Simulation summary

At the r²SCAN+rVV10 level, rock salt GaN with Ca on 25% of the cation sites and Nb on 12.5% of the cation sites (stress-free, one quasi-random Ga30Ca12Nb6N48 cell) shows an effective coordination number of Ga of 4.2, a mean bond length of Ga of 2.031 Å, an effective coordination number of Nb of 4.8, a mean bond length of Nb of 2.048 Å, an effective coordination number of Ca of 5.5 and a mean bond length of Ca of 2.414 Å.

According to r²SCAN+rVV10, indium-doped GaN, hexagonal BN-like polymorph with planarity enforced, 16.7% cation-site doping (wz (0001) in-plane lattice, ε∥ = +1%, 1 SQS, Ga40In8N48) has an effective coordination number of Ga of 3.1, a mean bond length of Ga of 1.869 Å, an effective coordination number of In of 3.7, a mean bond length of In of 2.087 Å, an effective coordination number of N of 3.0 and a mean bond length of N of 1.886 Å.

At the r²SCAN+rVV10 level, antipolar orthorhombic Pbca Hf0.5Zr0.5O2 with a gallium cation fraction of 12.5% and a compensating oxygen-vacancy concentration of 3.12% of O sites (on a (001) polar-phase template at 0% epitaxial strain, in its own energetically favored orientation, one Hf14Zr14Ga4O62 quasirandom configuration) shows an effective coordination number of Ga of 5.4, a mean bond length of Ga of 2.006 Å, an effective coordination number of Hf of 6.5, a mean bond length of Hf of 2.121 Å, an effective coordination number of Zr of 6.7 and a mean bond length of Zr of 2.148 Å.